First-principles data

| Compound | Symmetry | Case | Functional | GGA-PBEsol bandgap E$_g$ [eV] |
|---|---|---|---|---|
| Mo$_5$NiGe$_2$ | I4/mcm | compare: mixture | DFT (PBEsol) | 0.00 |
| HfZr3 | Pm-3m | compare: mixture | DFT (PBEsol) | 0.00 |
| beta-LiAlH$_4$ | - | compare: structure | DFT (PBEsol) | 3.58 |
| Rb$_3$NaPb$_4$O$_6$ | R3 | compare: mixture | DFT (PBEsol) | 1.67 |